Calculated properties

When palladium hopping between interstitial positions in Nb (Im3̄m) is calculated with optB86b-vdW on r2SCAN geometries (remark: the same calculation in r2SCAN missed its lab check), the maximum saddle-point energy along the path, referenced to the guest atom on a substitutional site is 3.73 eV. When Pca2₁ HfO₂ with 6.25% Gd on cation sites, compensated by vacancies on 1.56% of O sites ((111) film at -2% biaxial strain, one quasi-random Hf30Gd2O63 cell) is calculated with r2SCAN+rVV10 (remark: not checked against measurements; 4f levels left out), the calculated bandgap (counting any defect levels) is 3.74 eV. We ran HSE06 hybrid DFT on tin-site bismuth (Bi(Sn)) in tetragonal rutile SnO₂ (in its lowest form at each charge) (remark: the supercell may bias an open shell's anisotropy; not checked against measurements) and found that its biaxial strain coefficient of the formation energy, (001) plane, tensile strain positive, charge state q = 0 is -112 meV/% and its slope of defect formation energy vs. axial tensile strain, uniaxial stress in the [100] direction, q = 0 is -23 meV/%. We ran HSE06 hybrid DFT on a Ga vacancy near the interface of Al2SiO5 on GaN(0001) (4.1 Å into the GaN from interface 2, the N face, (000-1), of GaN against Al2SiO5, at a site bonded to 4 N) (remark: one site in one model; the defect moves or rebonds away from this site; not converged with the cell's size; this method missed its lab check) and found that its Et − Ev (+2/0), a-Al₂SiO₅ is 2.11 eV and its CTL (+2/0) depth below the a-Al₂SiO₅ CBM is 3.61 eV. We ran G0W0@ωB97X-D3(BJ)//ωB97X-D3(BJ) on gaseous ZrCpMe2 (name: (cyclopentadienyl)dimethylzirconium) (remark: not checked against measurements) and found that its negative of the energy of occupied level 7 relative to vacuum, counted from the highest, degenerate levels grouped is 13.5 eV, its negative of the energy of occupied level 8 relative to vacuum, counted from the highest, degenerate levels grouped is 14.0 eV, its negative of the energy of occupied level 9 relative to vacuum, counted from the highest, degenerate levels grouped is 17.7 eV, its negative of the energy of occupied level 10 relative to vacuum, counted from the highest, degenerate levels grouped is 18.2 eV, its negative of the energy of occupied level 11 relative to vacuum, counted from the highest, degenerate levels grouped is 20.9 eV and its negative of the energy of occupied level 12 relative to vacuum, counted from the highest, degenerate levels grouped is 22.7 eV. When the reaction AlI3* → AlI2* + I* on Al/Sc-terminated Al3Sc(111) precovered with 8.6 Cl per nm² (1.16 nm² cell) is calculated with RPBE//rev-vdW-DF2 (remark: the saddle has no imaginary mode on a rigid slab; any barrier to entering the layer is left out), the apparent activation energy relative to the gas-phase reactant is 2.09 eV. We ran r2SCAN+rVV10//rev-vdW-DF2 on Ru(acac)2(CO)₂* → Ru(acac)(CO)₂* + acac* on Ru(101̄5) with 4.1 CH₃ nm⁻² preadsorbed (1.69 nm² cell, acac: acetylacetonate) (remark: the same calculation in rev-vdW-DF2 missed its lab check on clean surfaces' barriers; DFT didn't follow the whole path) and found that its forward activation barrier from the adsorbed reactant is 0.54 eV. When the gas-phase exchange SiH(N(CH₃)₂)3 + Si₂H₆ = SiH₂(N(CH₃)₂)2 + CH₃N(CH₃)SiH₂SiH₃ is calculated with transition-state theory with Eckart tunneling on ωB97M-V//ωB97X-D3(BJ) (remark: not checked against measurements), the log10 of the reaction efficiency k/k_coll at 100 °C in the high-pressure limit is -19.8, the log10 of the reaction efficiency k/k_coll at 200 °C in the high-pressure limit is -17.0, the log10 of the reaction efficiency k/k_coll at 300 °C in the high-pressure limit is -15.1 and the log10 of the reaction efficiency k/k_coll at 400 °C in the high-pressure limit is -13.8.